Calculations on the etch step *HfF4 + *O + HF(g) + HF(g) → *HfF4-F + *O-H + HF(g) (HF splitting its H-F bond over HfF4 and O, with a second HF as the proton's relay) on fluorinated m-HfO₂(-111) with 18.3 F/nm² (at a site where one Hf atom starts bonded to O at 1.96, O at 1.98, O at 2.22, F at 2.01, F at 2.05, F at 2.14, F at 2.34 Å, 1.31 nm² cell) with r2SCAN+rVV10 (remark: the surface is metastable, as it has a lower form) yield a r(Hf-F) at the TS, bond formed of 2.05 Å, a r(F-H) at the TS, bond formed of 1.02 Å, a r(O-H) at the TS, bond formed of 1.15 Å, a F-H interatomic distance at the saddle point, shorter of two bonds the reaction breaks of 1.24 Å, a F-H distance at the transition state, a bond that the reaction breaks, longer of two of 1.32 Å and a ν_imag of the transition state (lower bound) of 362 cm-1.